- CuGaU in No. 194: DFT (PBEsol) minimum optical phonon frequency ω_min at the Γ point (imaginary modes negative) 56.19 cm⁻¹
- Co2TaTi5 in No. 115: DFT (PBEsol) minimum optical phonon frequency ω_min at the Γ point (imaginary modes negative) 105.2 cm⁻¹
- AgCu2In4 in No. 166: PET-OMat-S (machine-learned potential) minimum optical phonon frequency ω_min at the Γ point (imaginary modes negative) 52.76 cm⁻¹
- VMo3 in Fm-3m: SevenNet-0 (machine-learned potential) minimum optical phonon frequency ω_min at the Γ point (imaginary modes negative) 60.70 cm⁻¹
- VIrCoNi in Pmmm: DFT (PBEsol) minimum optical phonon frequency ω_min at the Γ point (imaginary modes negative) 150.2 cm⁻¹
- Ti2CrIr2NiAl2 in P-4m2: DFT (r2SCAN) (remark: doubtful) minimum optical phonon frequency ω_min at the Γ point (imaginary modes negative) 119.7 cm⁻¹
- KAgH3 in I4/mmm: vdW-DF2 minimum optical phonon frequency ω_min at the Γ point (imaginary modes negative) 64.06 cm⁻¹
- MgZrRhIn in F-43m: SevenNet-0 (machine-learned potential) minimum optical phonon frequency ω_min at the Γ point (imaginary modes negative) 69.42 cm⁻¹
- Hg2Te3Zn in No. 71: SevenNet-0 (machine-learned potential) minimum optical phonon frequency ω_min at the Γ point (imaginary modes negative) -71.42 cm⁻¹
- CeFeGe2 in No. 63: PET-OMat-S (machine-learned potential) minimum optical phonon frequency ω_min at the Γ point (imaginary modes negative) -33.19 cm⁻¹
- NbPd5Si in P4/mmm: PET-OMat-S (machine-learned potential) minimum optical phonon frequency ω_min at the Γ point (imaginary modes negative) 100.7 cm⁻¹
- Mo5Re in No. 12: MACE-MPA-0 (machine-learned potential) minimum optical phonon frequency ω_min at the Γ point (imaginary modes negative) 96.73 cm⁻¹
- Pb3S2Se in C2/c: PET-OMAD-S (machine-learned potential) minimum optical phonon frequency ω_min at the Γ point (imaginary modes negative) 36.84 cm⁻¹
- Cl in Cmce, at 3 GPa: HSE06+D3 minimum optical phonon frequency ω_min at the Γ point (imaginary modes negative) 51.78 cm⁻¹
- layered CrLiO2, +1.6% uniaxial strain along [0001]: MACE-MPA-0 (machine-learned potential) (remark: not the ground state) minimum optical phonon frequency ω_min at the Γ point (imaginary modes negative) 141.2 cm⁻¹
- MnCo3Ga4 in P4/mmm: DFT (PBEsol) minimum optical phonon frequency ω_min at the Γ point (imaginary modes negative) 91.79 cm⁻¹
- NbPd12TiV2 in No. 139: MACE-MPA-0 (machine-learned potential) minimum optical phonon frequency ω_min at the Γ point (imaginary modes negative) 61.99 cm⁻¹
- Al4NP2As in Pmm2: PET-MAD-S 1.6 (machine-learned potential) minimum optical phonon frequency ω_min at the Γ point (imaginary modes negative) 109.0 cm⁻¹
- Ag2Au7In2 in No. 12: MACE-MPA-0 (machine-learned potential) minimum optical phonon frequency ω_min at the Γ point (imaginary modes negative) 21.93 cm⁻¹
- Ag5In2Sn in No. 139: PET-OMat-S (machine-learned potential) minimum optical phonon frequency ω_min at the Γ point (imaginary modes negative) -42.39 cm⁻¹
- GdPdSn in No. 189: DFT (PBEsol) minimum optical phonon frequency ω_min at the Γ point (imaginary modes negative) 87.91 cm⁻¹
- Au7Cu2 in No. 162: DFT (PBEsol) minimum optical phonon frequency ω_min at the Γ point (imaginary modes negative) 47.23 cm⁻¹
- NaGaSbH in P63mc: DFT (PBEsol) minimum optical phonon frequency ω_min at the Γ point (imaginary modes negative) 37.25 cm⁻¹, absorption edge at α = 10 μm⁻¹ 2.050 eV, 589 nm reflectivity 38.12 %, index of refraction at 589 nm 4.158, k (589 nm) 0.524, index of refraction at 193 nm 0.896
- BiLu5Se4 in No. 71: DFT (PBEsol) minimum optical phonon frequency ω_min at the Γ point (imaginary modes negative) 33.57 cm⁻¹